DFT results

| formula | symmetry | system | method | remark | aluminum-27 nuclear quadrupole coupling eQV_zz/h [MHz] | N↑ − N↓ in the atom's Voronoi cell [electrons] |
|---|---|---|---|---|---|---|
| α-Al₂O₃ | R3̄c, no. 167 | defect pair of interstitial H and a Zn dopant on an Al site, charge -1, spin 1/2, about C3 symmetry, nucleus: Al with 6 O at 1.88 to 1.97 Å and 1 H at 1.95 Å, 1.95 Å from the atom with the most spin | r2SCAN on HSE06 geometries | this charge is never the stable one | 1.00 | 0.001 |